## electron-impact cracking of As(OH)2 gas to As(OH)⁺ + OH + 2e⁻
CCSD(T)//ωB97X-D3(BJ) results
remark: not checked against measurements
0 K thermochemical threshold energy: 11.93 eV

## Hf(OH) + Cl⁺ + 2e⁻ channel in the electron ionization of gas-phase HfCl(OH)
B2GP-PLYP-D3(BJ)//ωB97X-D3(BJ) results
remark: not checked against measurements; the spin-orbit correction may lower a closed shell slightly too much
0 K thermochemical threshold energy: 18.13 eV

## gas-phase dissociative ionization e⁻ + MoCp2(OMe) → MoCp2⁺ + OCH3 + 2 e⁻
PBE0-D3(BJ)//ωB97X-D3(BJ) results
remark: not checked against measurements
0 K thermochemical threshold energy: 8.33 eV

## gas-phase dissociative electron attachment e⁻ + GaH(OiPr) → Ga(OiPr) + H⁻
r²SCAN-D4//ωB97X-D3(BJ) results
remark: not checked against measurements
0 K thermochemical threshold energy: 0.52 eV

## dissociative electron attachment to gas-phase AlOCl2 yielding O⁻ and AlCl2
PBE0-D3(BJ)//ωB97X-D3(BJ) results
remark: not checked against measurements
0 K thermochemical threshold energy: 3.05 eV

## gas-phase dissociative electron attachment e⁻ + GaCl(NMe2)2 → GaCl(NMe2) + NMe2⁻
PBE0-D3(BJ)//ωB97X-D3(BJ) results
remark: not checked against measurements
0 K thermochemical threshold energy: 2.55 eV

## the gas-phase ion-pair formation e⁻ + HNO → NO⁺ + H⁻ + e⁻
PBE0-D3(BJ)//ωB97X-D3(BJ) results
remark: not checked against measurements
0 K thermochemical threshold energy: 10.86 eV

## gas-phase dissociative ionization e⁻ + (CH2SiCl2)2 → C2H3Cl4Si2⁺ (SMILES Cl[Si]1(Cl)[CH][Si](Cl)(Cl)C1) (rearranged) + H + 2 e⁻, parent molecule: 1,1,3,3-tetrachloro-1,3-disilacyclobutane
CCSD(T)//ωB97X-D3(BJ) results
remark: not checked against measurements
0 K thermochemical threshold energy: 12.71 eV